Simulation summary

Q: What does transition-state theory on r2SCAN+rVV10 give for the reaction Ru(tmm)(CO)3 → C7H5O3Ru* + H* (by C-H scission; Ru(tmm)(CO)3 = tricarbonyl(trimethylenemethane)ruthenium) at a full inhibitor layer of acetic acid (bound by AcOH → C2H3O2* + ½ H2; 7.6 per nm²), less one molecule per cell, on bare (0001) face of ruthenium (surface cell area 1.57 nm², p = 10 Pa) (remark: not checked against measurements; with estimated vibrations)?
A: The Arrhenius parameter Ea for the rate constant from the adsorbed state at 250 °C is 1.85 eV, the log10 of the prefactor of the reaction from the adsorbed state in s⁻¹ at 250 °C is 12.5, the decadic logarithm of the rate coefficient in s⁻¹ for reaction out of the adsorbed state at 250 °C is -5.3, the decadic logarithm of the reverse reaction rate constant, k in s⁻¹, at 250 °C is 8.3 and the log10 of the reactive sticking probability at 250 °C is -19.5.

Q: What does HSE06 ΔSCF on r2SCAN+rVV10 geometries give for a surface Si atom (bonded to H and 2 Si, and to Cl of the adsorbate; level with the adsorbate-free surface's top heavy atom) beside reacted GaCl3 (inserted into a surface Si-Si bond) on H-covered Si(100)-p(2×1) with all dimers doubly occupied (one H per dimer Si) (coverage 0.85 × 10¹⁴ cm⁻²) (remark: its lab check passed, but had no case like this; other products may be lower)?
A: The EB(Si 2p3/2) (adsorbate-free surface E_vac = 0, calibrated to one experimental line) is 105.28 eV and the Si 2p3/2 relative binding energy (substrate line set to zero) is 1.37 eV.

Q: What does r2SCAN+rVV10 give for a surface Ru atom (bonded to 6 Al and 4 Ru, and to O of the adsorbate; 0.1 Å above the adsorbate-free surface's top heavy atom) beside intact adsorbed N2O on bare (110) face of RuAl (coverage 1.00 × 10¹⁴ cm⁻²) (remark: at best metastable, as a reacted form is lower)?
A: The shortest Ru–Al bond length is 2.58 Å, the longest Ru–Al bond length is 2.66 Å, the min. Ru-Ru bond distance is 2.98 Å, the longest Ru–Ru bond is 3.02 Å and the length of the Ru-O bond to the adsorbed species is 2.03 Å.

Q: What does r²SCAN give for crystalline InAs (F-43m) containing 6.25 Zn_In impurities per hundred In sites (1.1×10²¹ cm⁻³) (neutral dopant superlattice, r2SCAN+rVV10 cell parameters of the undoped host) (remark: not checked against measurements)?
A: The change in the Fermi level's distance below the VBM on including SOC (rigid bands of the undoped host holding as many holes) is 0.102 eV.

Task: estimate the scalar-relativistic LDA result for a two-atom system of uncharged Ne and Nb in free space (lowest electronic state obtained, classical binary collision, repulsive part of the potential only, energy in the centre-of-mass frame) (remark: not checked against measurements).
Answer: transport cross section at 100 eV 3.05 Å², transport cross section at 300 eV 1.75 Å², transport cross section at 1000 eV 0.896 Å² and transport cross section at 3000 eV 0.411 Å²

Q: What does PBE0-D3(BJ)//ωB97X-D3(BJ) give for gaseous GeH2(py) (name: dihydrido(pyridine)germanium) (remark: not checked against measurements)?
A: The vertical ionization energy is 7.40 eV, the adiabatic IE is 6.69 eV, the vertical EA is 0.33 eV, the electron affinity E(optimized neutral) − E(optimized anion) is 0.70 eV and the vertical detachment energy of the anion is 0.91 eV.

Q: What does CCSD(T)//PBE0-D3(BJ) give for the gas-phase reaction Ti(CH3)2Cp2 → Ti(CH2)Cp2 + CH4 (remark: the same calculation in ωB97M-V missed its lab check on main-group barriers)?
A: The ΔH‡_298 (single step) is 112.7 kJ mol⁻¹.

Q: What does r2SCAN with a full core hole give for an O atom (neighbours Ga at 1.82 Å (which has 4 O), Ga at 1.89 Å (5 O), In at 2.09 Å (5 O); 2.66 Å from the defect) at an O vacancy (charge 0; the missing O was bonded to 1 In, 2 Ga and 1 Zn; nearest metals Ga at 1.6 Å, In at 1.7 Å, Ga at 2.5 Å, Zn at 2.6 Å and In at 3.8 Å) in amorphous 1:2:1 indium-gallium-zinc oxide (remark: such values missed their lab check; a learned potential made the glass)?
A: The O K-edge absorption onset shift relative to the same atom without the defect is -0.11 eV and the ΔE_centroid (O K-edge XAS, relative to the same atom without the defect) is -0.14 eV.

Task: estimate the r2SCAN with HSE06 band edges result for Ir_Zr in zircon (ZrSiO₄) (under the most favourable growth conditions for the dopant, Δμ_Ir = -0.66 eV and Δμ_Zr = -9.29 eV relative to the elemental phases) (remark: not checked against measurements).
Answer: E_form at the VBM (q = +2) 1.19 eV, E_form at the VBM (q = +1) 2.01 eV, E_form at the VBM (q = 0) 3.94 eV, E_form at the VBM (q = -1) 6.64 eV, E_form at the VBM (q = -2) 11.67 eV and E_form at the VBM (q = -3) 16.61 eV

Task: estimate the HSE06 on r2SCAN geometries result for an O atom (bonded to 2 In and 1 Zn at 1.83 to 2.17 Å) in amorphous In-Ga-Zn oxide (In:Ga:Zn = 2:1:1) (defect-free, quenched sample 1) (remark: such values missed their lab check; a learned potential made the glass).
Answer: NQCC C_Q for ¹⁷O 4.94 MHz

Q: What does ωB97M-V/C-PCM//B3LYP-D4 give for the aqueous-phase reaction between HF and Si(OH)₃(OGa(OH)₂(H₂O)) producing SiF(OH)₃ and Ga(OH)₃(H₂O) (non-ionized species at 1 mol·L⁻¹ in pure water, solvent not modeled explicitly) (remark: checked against only a few measurements)?
A: The Gibbs free energy of reaction at 25 °C is -15.3 kJ mol⁻¹.

Q: What does r2SCAN+rVV10 give for tricarbonyl(1,3-cyclohexadiene)ruthenium adsorbed on amorphous SiO2 with 4.1 OH per nm² (molecular adsorption, coverage 0.69 nm⁻²) (remark: one small patch, and a learned potential made the glass; the surface is metastable, as it has a lower form)?
A: The deformation energy of the substrate is 0.16 eV, the energy cost of distorting the adsorbate from its free geometry to its adsorbed geometry is 0.06 eV, the interaction energy of the deformed adsorbate and surface is -1.17 eV and the change in nonlocal dispersion energy on adsorption is -0.65 eV.

Task: estimate the LAK on r2SCAN geometries result for a Zn atom (bonded to 4 O; 2.81 Å from the defect) at interstitial H (charge -1; as a hydroxyl; nearest metals Ga at 2.3 Å, Zn at 2.5 Å, Ga at 2.8 Å, Zn at 2.8 Å and Ga at 2.9 Å) in amorphous 1:3:2 indium-gallium-zinc oxide (remark: such values missed their lab check; a learned potential made the glass; metals trap two of the electrons, and in HSE06 such forms are almost never as stable as charge +1; the sign means little, as η is near 1).
Answer: ⁶⁷Zn quadrupole coupling constant (C_Q) -26.5 MHz

Q: What does RPBE on rescaled r2SCAN geometries give for a free-standing (111) nanofilm (thickness 0.66 nm) of rhodium [Fm3̄m] (3 atomic planes, ordered array of 8 F adatoms per nm² on the upper surface, at 300 K, current flow in the [101̄] direction) (remark: not checked against measurements)?
A: The ballistic Landauer conductance per unit width at μ − EF = -0.2 eV is 13.9 G₀/nm, the ballistic Landauer conductance per unit width at μ − EF = -0.1 eV is 14.5 G₀/nm, the ballistic Landauer conductance per unit width at μ − EF = +0.1 eV is 12.7 G₀/nm and the ballistic Landauer conductance per unit width at μ − EF = +0.2 eV is 13.0 G₀/nm.

Task: estimate the PBE0-D3(BJ) result for gaseous WF6(OMe2).
Answer: W-F bond length (central atom to ligand) 1.835 Å, W-O bond length (central atom to ligand) 3.672 Å, q(W) of the central atom, IAO 2.49 e and QTAIM charge on the central W 3.57 e

Task: estimate the r2SCAN+rVV10 result for the 180-degree domain wall lying in the (100) plane of tetragonal KNbO₃ (at -2% biaxial strain perpendicular to the polar axis) (remark: not checked against measurements; the path didn't fully converge).
Answer: domain-wall migration barrier per unit area 170.0 mJ/m² and Ec for barrierless motion of the whole domain wall (0 K) 8.5 MV/cm

Q: What does r2SCAN-D4//ωB97X-D3(BJ) give for the gas-phase oxidative addition MoHCp(CO)2 + NH3 → MoH2(NH2)Cp(CO)2 (remark: the same calculation in ωB97M-V missed its lab check on activation energies)?
A: The enthalpic barrier at 298 K from infinitely separated reactants along the singlet reaction path is 6.3 kJ mol⁻¹.

Task: estimate the harmonic transition-state theory on r2SCAN+rVV10//rev-vdW-DF2 result for the reaction Ti(N(CH3)2)* → Ti(CH3NCH2)* + H* on Si-terminated TiSi(210) (axes b < c < a) (remark: the same calculation in rev-vdW-DF2 missed its lab check on barriers; the barrier may be too low, as DFT didn't follow the whole path).
Answer: log₁₀ of the forward rate constant kf (s⁻¹) at 200 °C 4.3, log₁₀ of the forward rate constant kf (s⁻¹) at 300 °C 5.6, log₁₀ of the forward rate constant kf (s⁻¹) at 400 °C 6.6 and log10 kb (s⁻¹ per site, unit coverages) at 300 °C 8.4

Q: What does PBEsol on r2SCAN+rVV10 geometries give for TiO₂ in the rutile structure ((001) film, in-plane lattice parameters shifted 50% of the way to those of RuO₂, space group P42/mnm, axes a ≤ b as in the ideal rutile cell) (remark: not checked against measurements)?
A: The average a-axis dynamical effective charge of titanium is 6.44 e, the average Born effective charge of Ti along the b axis is 6.44 e, the ⟨Z*cc⟩ of Ti is 7.57 e, the average a-axis dynamical effective charge of oxygen is -3.22 e, the average Born effective charge of O along the b axis is -3.22 e and the ⟨Z*cc⟩ of O is -3.79 e.

Task: estimate the r2SCAN molecular dynamics result for one impact of a neutral 35 eV Ar atom on monoclinic-phase HfO₂(1̄11) without adsorbates (incident along the normal, aimed at a point 0.1 Å from the highest Hf atom, on a line that passes 1.69 Å from O at the top and 0.10 Å from Hf 0.9 Å below the top, slab at 0 K, depths below the host's highest atom, negative above it) (remark: one trajectory, not a mean).
Answer: nearest-neighbor distance of the projectile at t = 1 fs 3.90 Å, nearest-neighbor distance of the projectile at t = 6 fs 3.33 Å, nearest-neighbor distance of the projectile at t = 11 fs 2.79 Å, nearest-neighbor distance of the projectile at t = 16 fs 2.32 Å, nearest-neighbor distance of the projectile at t = 21.2 fs 1.83 Å and nearest-neighbor distance of the projectile at t = 26.2 fs 1.48 Å

Q: What does LDA on r2SCAN+rVV10 geometries give for a freestanding (101)-oriented monoclinic ZrO₂ (P21/c) thin film with a thickness of 5 cation layers (without adsorbed species) (remark: not checked against measurements)?
A: The surface energy σ (mean of both faces) is 1.9 J/m², the energy difference E − Em (m: bulk monoclinic P21/c phase) is 962.9 meV per cation and the abs(E_vac(top face) − E_vac(bottom face)) is 0.00 eV.

Task: estimate the r2SCAN ΔSCF on r2SCAN+rVV10 geometries result for a surface Si atom (bonded to 4 Ni and Si, and to Al of the adsorbate; 0.2 Å above the adsorbate-free surface's top heavy atom) beside intact adsorbed AlCl3 on bare NiSi(010), in the setting Pnma, whose b is the shortest axis (coverage 0.89 per nm²) (remark: its lab check passed, but had no case like this; the thin slab distorts; the surface is metastable, as it has a lower form).
Answer: Si 2p3/2 core-electron binding energy (CEBE) from EF on a scale anchored to one measured line 98.88 eV, Si 2p3/2 relative binding energy (substrate line set to zero) -0.69 eV, Si 2p3/2 CLS in the initial-state approximation, relative to the substrate peak -0.67 eV and ΔBE_final(Si 2p3/2) vs. substrate peak -0.02 eV

Task: estimate the DD-r2SCAN result for the N_O–Vac_Al complex in corundum (alumina) (lowest-energy configuration for each charge state) (remark: not checked against measurements).
Answer: relaxation volume ΔV_rel of the -1 charge state, Fermi energy at the valence band edge 3.8 Å^3 and trace of the relaxation volume tensor for q = -1, EF at the CBM -4.3 Å^3

Task: estimate the ωB97M-V/SMD//B3LYP-D4 with 12 explicit outer waters result for [TaO(OH)₃(H₂O)₂](aq) + CH₂O₂(aq) = [Ta(CHO₂)(OH)₄(H₂O)](aq) + H₂O (ligand, in any protonation state: formate) (remark: not checked against measurements, and ωB97M-V/SMD's mean absolute error on binding constants is 1.8 log units).
Answer: log10(Keq) at T = 25 °C 3.4 and standard reaction free energy ΔG° at 25 °C -19.4 kJ mol⁻¹

Q: What does transition-state theory on r2SCAN+rVV10 give for the reaction HfCl4 → HfCl3* + Cl* on bare Mo(110) (1.12 nm² cell, gas at 10 Pa) (remark: this method missed its lab check on sticking probabilities; an unconfirmed saddle; the product can fall back, so it assumes a further step that takes 1 s; the product is barely a minimum; with estimated vibrations)?
A: The log10(net TOF / s⁻¹) at 150 °C, without competing reactions is -0.6, the log10(net TOF / s⁻¹) at 250 °C, without competing reactions is -0.5, the log10(net TOF / s⁻¹) at 350 °C, without competing reactions is -0.4 and the log10(net TOF / s⁻¹) at 450 °C, without competing reactions is -0.3.

Q: What does LAK on r2SCAN geometries give for an O atom (neighbours Zn at 1.99 Å (which has 3 O), Zn at 2.03 Å (4 O), Zn at 2.06 Å (4 O), In at 2.24 Å (6 O); 2.49 Å from the defect) with the most spin in its sphere at interstitial H (charge 0; as H on metal; nearest metals Zn at 1.7 Å, Zn at 1.7 Å, In at 2.8 Å, Zn at 3.0 Å and In at 3.0 Å) in amorphous In-Zn-O with In:Zn = 1:5 (remark: a learned potential made the glass; the structure isn't a minimum in HSE06; this form is never the stable one in HSE06)?
A: The l = 0 component of the spin population in the atom's PAW augmentation sphere is 0.004 electrons and the α minus β p-electron population in the atom's PAW sphere is 0.166 electrons.

Task: estimate the r²SCAN result for P substituting for Al at the (211) twin boundary in θ-CuAl2 (solute coverage of 1.36 nm⁻²) (remark: may include another fault beside the boundary).
Answer: shortest phosphorus-copper distance 2.29 Å, shortest phosphorus-aluminum distance 2.40 Å, net Bader charge of the P solute atom -1.79 e and extra boundary-normal displacement of the grains compared with the clean boundary (positive = expansion) 0.02 Å

Q: What does B2GP-PLYP-D3(BJ)//ωB97X-D3(BJ) give for non-resonant production of the Sb⁺/O⁻ ion pair by electron impact on gaseous SbO (remark: not checked against measurements; an atom's spin-orbit lowering may be too small)?
A: The thermochemical threshold at 0 K is 11.49 eV.

Task: estimate the B2GP-PLYP-D3(BJ)//ωB97X-D3(BJ) result for the gas-phase dissociative ionization e⁻ + VOCl → VCl⁺ + O + 2 e⁻ (remark: not checked against measurements).
Answer: thermochemical threshold at 0 K 14.05 eV

Task: estimate the RPBE//rev-vdW-DF2 result for PF₃ adsorbed on the Ir(111) surface with 2.9 preadsorbed PF₃ per nm² (surface cell area 1.03 nm²) (remark: the same calculation in rev-vdW-DF2 missed its lab check on clean surfaces).
Answer: binding energy to the surface (negative if bound) -1.39 eV and change in E_ads with respect to the pristine surface (positive = less strongly bound) -0.05 eV

Q: What does LDA on r2SCAN+rVV10 geometries give for an isolated slab of 5 cation layers cleaved from bulk Fm-3m fluorite CeO₂ parallel to (111) (51 Å² surface cell, 5 H₂O added to each of the top and bottom faces) (remark: the same calculation in r2SCAN+rVV10 missed its lab check)?
A: The surface energy σ (mean of both faces, relative to the crystal and free H2O at 0 K) is -0.7 J/m² and the adsorption energy per H₂O relative to the bare film (negative if favorable) is -1.108 eV.

Task: estimate the r2SCAN-D4//PBE0-D3(BJ) result for the gas-phase reaction Ga(nPr)3 → Ga(nPr)2 + nPr (remark: not checked against measurements).
Answer: bond dissociation energy at 298 K (as an enthalpy) 273.1 kJ mol⁻¹